DFT results

antipolar orthorhombic (Pbca) Hf0.5Zr0.5O2 with Sr on 3.12% of the cation sites and compensating vacancies on 1.56% of the O sites, clamped to the polar phase's (001) plane at +2% biaxial strain, in its own lowest orientation, one quasi-random Zr16Hf15SrO63 cell; r²SCAN (remark: not checked against measurements); shortest edge length of the pseudo-cubic unit cell 4.966 Å; intermediate pseudocubic lattice constant 5.158 Å; largest of the three pseudocubic cell lengths 5.383 Å
ZrO2 + 6.25 at.% La (cation basis), orthorhombic Pbca, antipolar, with 1.56% of O sites empty to balance the dopant charge, clamped to the polar phase's (111) plane at +1% biaxial strain, in its own lowest orientation, one quasi-random Zr30La2O63 cell; r²SCAN+rVV10 (remark: not checked against measurements); shortest edge length of the pseudo-cubic unit cell 5.085 Å; intermediate pseudocubic lattice constant 5.142 Å; largest of the three pseudocubic cell lengths 5.309 Å
monoclinic (P21/c) HfO2 with Al on 6.25% of the cation sites and H on 3.12% of the anion sites, stress-free, one quasi-random Hf30Al2O62H2 cell; r²SCAN (remark: not checked against measurements); shortest edge length of the pseudo-cubic unit cell 5.117 Å; intermediate pseudocubic lattice constant 5.141 Å; largest of the three pseudocubic cell lengths 5.281 Å
non-polar orthorhombic (Pbcn) HfO2 with N on 1.56% of the anion sites and F on 1.56% of the anion sites, stress-free, Hf32O62NF cell; LDA (remark: not checked against measurements); shortest edge length of the pseudo-cubic unit cell 4.891 Å; intermediate pseudocubic lattice constant 5.148 Å; largest of the three pseudocubic cell lengths 5.636 Å
polar orthorhombic (Pca21) Hf0.5Zr0.5O2 with Mg on 6.25% of the cation sites and compensating vacancies on 3.12% of the O sites, clamped to the polar phase's (001) plane at +2% biaxial strain, in its own lowest orientation, one quasi-random Hf15Zr15Mg2O62 cell; r²SCAN+rVV10 (remark: not checked against measurements); shortest edge length of the pseudo-cubic unit cell 4.988 Å; intermediate pseudocubic lattice constant 5.146 Å; largest of the three pseudocubic cell lengths 5.324 Å
ZrO2 + 6.25 at.% Sr (cation basis), orthorhombic Pbca, antipolar, with 3.12% of O sites empty to balance the dopant charge, clamped to the polar phase's (001) plane at 0% biaxial strain, in its own lowest orientation, one quasi-random Zr30Sr2O62 cell; LDA (remark: not checked against measurements); shortest edge length of the pseudo-cubic unit cell 5.022 Å; intermediate pseudocubic lattice constant 5.095 Å; largest of the three pseudocubic cell lengths 5.233 Å
Hf0.5Zr0.5O2 + 12.5 at.% Gd (cation basis), orthorhombic Pbca, antipolar, with 3.12% of O sites empty to balance the dopant charge, clamped to the polar phase's (111) plane at +2% biaxial strain, in its own lowest orientation, one quasi-random Hf14Zr14Gd4O62 cell; r²SCAN+rVV10 (remark: not checked against measurements); shortest edge length of the pseudo-cubic unit cell 5.119 Å; intermediate pseudocubic lattice constant 5.175 Å; largest of the three pseudocubic cell lengths 5.283 Å
non-polar orthorhombic HfO2 (space group Pbcn) co-doped with 3.12 cat.% Si and 3.12 cat.% Sn, stress-free, one quasi-random Hf30SiSnO64 cell; r²SCAN+rVV10 (remark: not checked against measurements); shortest edge length of the pseudo-cubic unit cell 4.880 Å; intermediate pseudocubic lattice constant 5.174 Å; largest of the three pseudocubic cell lengths 5.679 Å
monoclinic (P21/c) ZrO2 with Zn on 3.12% of the cation sites and compensating vacancies on 1.56% of the O sites, clamped to the polar phase's (001) plane at +2% biaxial strain, in its own lowest orientation, one quasi-random Zr31ZnO63 cell; r²SCAN (remark: not checked against measurements); shortest edge length of the pseudo-cubic unit cell 5.167 Å; intermediate pseudocubic lattice constant 5.171 Å; largest of the three pseudocubic cell lengths 5.386 Å
HfO2 + 6.25 at.% La (cation basis), orthorhombic Pbca, antipolar, with 1.56% of O sites empty to balance the dopant charge, clamped to the polar phase's (001) plane at -2% biaxial strain, in its own lowest orientation, one quasi-random Hf30La2O63 cell; r²SCAN+rVV10 (remark: not checked against measurements); shortest edge length of the pseudo-cubic unit cell 4.943 Å; intermediate pseudocubic lattice constant 5.158 Å; largest of the three pseudocubic cell lengths 5.261 Å
ZrO2, tetragonal, S.G. P42/nmc, cation sites 3.12% Ba and 3.12% Mo, stress-free, one quasi-random Zr30BaMoO64 cell; PBEsol (remark: not checked against measurements); shortest edge length of the pseudo-cubic unit cell 5.095 Å; intermediate pseudocubic lattice constant 5.109 Å; largest of the three pseudocubic cell lengths 5.217 Å
Al,Ta co-doped antipolar orthorhombic Pbca ZrO2 with 6.25% Al and 6.25% Ta on the cation sites, clamped to the polar phase's (001) plane at +2% biaxial strain, in its own lowest orientation, one quasi-random Zr28Al2Ta2O64 cell; LDA (remark: not checked against measurements); shortest edge length of the pseudo-cubic unit cell 4.864 Å; intermediate pseudocubic lattice constant 5.076 Å; largest of the three pseudocubic cell lengths 5.312 Å
ZrO2 + 12.5 at.% Gd (cation basis), orthorhombic Pbca, antipolar, with 3.12% of O sites empty to balance the dopant charge, clamped to the polar phase's (001) plane at +2% biaxial strain, in its own lowest orientation, one quasi-random Zr28Gd4O62 cell; PBEsol (remark: not checked against measurements); shortest edge length of the pseudo-cubic unit cell 5.006 Å; intermediate pseudocubic lattice constant 5.201 Å; largest of the three pseudocubic cell lengths 5.384 Å
Ba,Ta co-doped antipolar orthorhombic Pbca Hf0.5Zr0.5O2 with 3.12% Ba and 6.25% Ta on the cation sites, stress-free, one quasi-random Zr15Hf14Ta2BaO64 cell; r²SCAN+rVV10 (remark: not checked against measurements); shortest edge length of the pseudo-cubic unit cell 5.027 Å; intermediate pseudocubic lattice constant 5.084 Å; largest of the three pseudocubic cell lengths 5.255 Å
Al,P co-doped antipolar orthorhombic Pbca Hf0.5Zr0.5O2 with 6.25% Al and 6.25% P on the cation sites, stress-free, one quasi-random Hf14Zr14Al2P2O64 cell; LDA (remark: not checked against measurements); shortest edge length of the pseudo-cubic unit cell 4.970 Å; intermediate pseudocubic lattice constant 5.024 Å; largest of the three pseudocubic cell lengths 5.122 Å
neodymium-doped HfO2, monoclinic P21/c polymorph, 6.25% cation-site substitution, 1.56% of O sites vacant as compensation, clamped to the polar phase's (001) plane at 0% biaxial strain, in its own lowest orientation, one quasi-random Hf30Nd2O63 cell; PBEsol (remark: not checked against measurements); shortest edge length of the pseudo-cubic unit cell 5.041 Å; intermediate pseudocubic lattice constant 5.254 Å; largest of the three pseudocubic cell lengths 5.280 Å
Hf0.5Zr0.5O2, tetragonal, S.G. P42/nmc, cation sites 12.5% Sc and 6.25% Mo, stress-free, one quasi-random Hf13Zr13Sc4Mo2O64 cell; r²SCAN (remark: not checked against measurements); shortest edge length of the pseudo-cubic unit cell 5.069 Å; intermediate pseudocubic lattice constant 5.082 Å; largest of the three pseudocubic cell lengths 5.205 Å
N-doped antipolar Pbca HfO2 (3.12% of anion sites) with charge-compensating vacancies on 1.56% of the O sites, clamped to the polar phase's (111) plane at +2% biaxial strain, in its own lowest orientation, Hf32O61N2 cell; LDA (remark: not checked against measurements); shortest edge length of the pseudo-cubic unit cell 5.003 Å; intermediate pseudocubic lattice constant 5.064 Å; largest of the three pseudocubic cell lengths 5.211 Å
cation-anion co-doped m-ZrO2 (P21/c), Y on 6.25% of cation sites, Cl on 3.12% of anion sites, stress-free, one quasi-random Zr30Y2O62Cl2 cell; r²SCAN+rVV10 (remark: not checked against measurements); shortest edge length of the pseudo-cubic unit cell 5.155 Å; intermediate pseudocubic lattice constant 5.271 Å; largest of the three pseudocubic cell lengths 5.300 Å
Al,Ta co-doped antipolar orthorhombic Pbca Hf0.5Zr0.5O2 with 6.25% Al and 6.25% Ta on the cation sites, clamped to the polar phase's (001) plane at +2% biaxial strain, in its own lowest orientation, one quasi-random Hf14Zr14Al2Ta2O64 cell; PBEsol (remark: not checked against measurements); shortest edge length of the pseudo-cubic unit cell 4.891 Å; intermediate pseudocubic lattice constant 5.096 Å; largest of the three pseudocubic cell lengths 5.348 Å
Hf0.75Zr0.25O2 + 6.25 at.% Ca (cation basis), orthorhombic Pbca, antipolar, with 3.12% of O sites empty to balance the dopant charge, stress-free, one quasi-random Hf23Zr7Ca2O62 cell; LDA (remark: not checked against measurements); shortest edge length of the pseudo-cubic unit cell 4.957 Å; intermediate pseudocubic lattice constant 5.046 Å; largest of the three pseudocubic cell lengths 5.201 Å
ZrO2 + 6.25 at.% In (cation basis), orthorhombic Pbca, antipolar, with 1.56% of O sites empty to balance the dopant charge, clamped to the polar phase's (001) plane at 0% biaxial strain, in its own lowest orientation, one quasi-random Zr30In2O63 cell; LDA (remark: not checked against measurements); shortest edge length of the pseudo-cubic unit cell 5.003 Å; intermediate pseudocubic lattice constant 5.025 Å; largest of the three pseudocubic cell lengths 5.212 Å
Ti-doped antipolar orthorhombic Pbca HfO2 with 6.25% of the cation sites occupied by Ti, clamped to the polar phase's (111) plane at -2% biaxial strain, in its own lowest orientation, one quasi-random Hf30Ti2O64 cell; LDA (remark: not checked against measurements); shortest edge length of the pseudo-cubic unit cell 4.900 Å; intermediate pseudocubic lattice constant 4.952 Å; largest of the three pseudocubic cell lengths 5.125 Å
polar orthorhombic (Pca21) HfO2 with Ca on 6.25% of the cation sites and compensating vacancies on 3.12% of the O sites, clamped to the polar phase's (111) plane at 0% biaxial strain, in its own lowest orientation, one quasi-random Hf30Ca2O62 cell; LDA (remark: not checked against measurements); shortest edge length of the pseudo-cubic unit cell 4.982 Å; intermediate pseudocubic lattice constant 5.042 Å; largest of the three pseudocubic cell lengths 5.186 Å
polar orthorhombic (Pca21) Hf0.5Zr0.5O2 with Be on 3.12% of the cation sites and compensating vacancies on 1.56% of the O sites, clamped to the polar phase's (111) plane at +2% biaxial strain, in its own lowest orientation, one quasi-random Zr16Hf15BeO63 cell; r²SCAN+rVV10 (remark: not checked against measurements); shortest edge length of the pseudo-cubic unit cell 5.087 Å; intermediate pseudocubic lattice constant 5.107 Å; largest of the three pseudocubic cell lengths 5.282 Å
ZrO2, tetragonal, S.G. P42/nmc, cation sites 3.12% Ge and 3.12% Ce, stress-free, one quasi-random Zr30GeCeO64 cell; PBEsol (remark: not checked against measurements); shortest edge length of the pseudo-cubic unit cell 5.075 Å; intermediate pseudocubic lattice constant 5.080 Å; largest of the three pseudocubic cell lengths 5.176 Å
Ca/Nb co-substituted ZrO2 (monoclinic, P21/c) with cation fractions of 6.25% and 12.5%, respectively, stress-free, one quasi-random Zr26Nb4Ca2O64 cell; PBEsol (remark: not checked against measurements); shortest edge length of the pseudo-cubic unit cell 5.124 Å; intermediate pseudocubic lattice constant 5.208 Å; largest of the three pseudocubic cell lengths 5.282 Å
HfO2 + 6.25 at.% Ba (cation basis), orthorhombic Pbca, antipolar, with 3.12% of O sites empty to balance the dopant charge, clamped to the polar phase's (001) plane at 0% biaxial strain, in its own lowest orientation, one quasi-random Hf30Ba2O62 cell; PBEsol (remark: not checked against measurements); shortest edge length of the pseudo-cubic unit cell 5.016 Å; intermediate pseudocubic lattice constant 5.100 Å; largest of the three pseudocubic cell lengths 5.273 Å
polar orthorhombic (Pca21) HfO2, clamped to the polar phase's (101) plane at +3% biaxial strain, in its own lowest orientation; LDA (remark: not checked against measurements); shortest edge length of the pseudo-cubic unit cell 5.013 Å; intermediate pseudocubic lattice constant 5.127 Å; largest of the three pseudocubic cell lengths 5.196 Å
non-polar orthorhombic HfO2 (space group Pbcn) co-doped with 6.25 cat.% Y and 6.25 cat.% Ta, clamped to the polar phase's (001) plane at 0% biaxial strain, in its own lowest orientation, one quasi-random Hf28Y2Ta2O64 cell; PBEsol (remark: not checked against measurements); shortest edge length of the pseudo-cubic unit cell 5.029 Å; intermediate pseudocubic lattice constant 5.235 Å; largest of the three pseudocubic cell lengths 5.627 Å
non-polar orthorhombic Hf0.5Zr0.5O2 (space group Pbcn) co-doped with 12.5 cat.% Sc and 6.25 cat.% W, stress-free, one quasi-random Hf13Zr13Sc4W2O64 cell; r²SCAN+rVV10 (remark: not checked against measurements); shortest edge length of the pseudo-cubic unit cell 4.919 Å; intermediate pseudocubic lattice constant 5.195 Å; largest of the three pseudocubic cell lengths 5.697 Å
antipolar orthorhombic (Pbca) ZrO2 with Sr on 6.25% of the cation sites and Nb on 12.5% of the cation sites, stress-free, one quasi-random Zr26Nb4Sr2O64 cell; LDA (remark: not checked against measurements); shortest edge length of the pseudo-cubic unit cell 4.997 Å; intermediate pseudocubic lattice constant 5.043 Å; largest of the three pseudocubic cell lengths 5.222 Å